DFT results

compound & symmetry & system & functional & remark & result \\
\hline
tin(II) selenide (SnSe) & - & free-standing 2D crystal, strained +2.25% along both in-plane axes & DFT-PBE & - & E$_{strain}$ 6.020 meV atom⁻¹; avg. in-plane σ$_{2D}$ (tension > 0) 0.924 N/m \\
Ba3 O9 Sn1 Ti2 & #123 & uniaxial strain ∥ [001]: +0.8% & rigid-ion Morse (force field) & - & E$_{strain}$ 0.427 meV atom⁻¹; uniaxial stress (tension positive) 1.284 GPa \\
Co6 Pd1 & #12 & (100)-plane biaxial strain: -2% & MEAM (force field) & - & E$_{strain}$ 10.82 meV atom⁻¹; ⟨σ$_{∥}$⟩ (tension positive) -7.391 GPa \\
Au2 Cd3 Ni3 & #47 & +1.6% (001) biaxial strain, out-of-plane dimension fixed & DFT-r2SCAN & - & E$_{strain}$ 6.791 meV atom⁻¹; ⟨σ$_{∥}$⟩ (tension positive) 4.246 GPa \\
ordered AlP$_{0.25}$Sb$_{0.75}$ & #115 & +4.5% [001]/[110] shear strain & DFT-PBEsol & - & E$_{strain}$ 6.705 meV atom⁻¹; shear stress component 1.779 GPa \\
ordered Ge$_{0.75}$Si$_{0.25}$ & #8 & +3% (001) biaxial strain, out-of-plane dimension fixed & GFN1-xTB (tight binding) & - & E$_{strain}$ 20.31 meV atom⁻¹; ⟨σ$_{∥}$⟩ (tension positive) 4.155 GPa \\
Ru3 Ta1 & #221 & uniaxial strain ∥ [110]: +1% & LAK & doubtful: the k-mesh, or the interpolation on it, may be too coarse & E$_{strain}$ 1.225 meV atom⁻¹; uniaxial stress (tension positive) 2.895 GPa \\
MgFe2O4 & I41/amd & -2.4% uniaxial strain along [100] & rigid-ion Morse (force field) & doubtful & E$_{strain}$ 3.820 meV atom⁻¹; uniaxial stress (tension positive) -4.965 GPa \\
ordered Sn$_{0.5}$Ge$_{2.5}$N$_{4}$ & #6 & +2.4% (001) biaxial strain, out-of-plane dimension fixed & PET-OMat-S (machine-learned potential) & - & E$_{strain}$ 15.90 meV atom⁻¹; ⟨σ$_{∥}$⟩ (tension positive) 7.617 GPa \\
GeSi15 & P3m1 & +2.4% shear strain between [0001] and [11-20] & DFT-PBEsol & - & E$_{strain}$ 1.695 meV atom⁻¹; shear stress component 1.120 GPa \\
S1 Se3 Sn1 Ti1 & - & free-standing 2D crystal, uniaxial strain of +2% parallel to the shortest primitive vector & PET-MAD-S 1.6 (machine-learned potential) & - & E$_{strain}$ 2.423 meV atom⁻¹; uniaxial stress (tension positive) 0.973 N/m \\
ordered Cd$_{0.5}$Zn$_{0.5}$Te & #160 & (0001)-plane biaxial strain: -1.2% & PET-OMat-S (machine-learned potential) & - & E$_{strain}$ 2.267 meV atom⁻¹; ⟨σ$_{∥}$⟩ (tension positive) -0.929 GPa \\